Calculated properties

crystal & symmetry & case & method & defect formation energy E$_f$ (E$_F$ at midgap, most favorable chemical potentials) [eV] \\
\hline
LuAuS$_2$ & R$\bar{3}$m, #166 & substitutional P impurity at the S site (P$_\text{S}$) & the study of a defect (r²SCAN, against HSE06's band edges) & 2.18 \\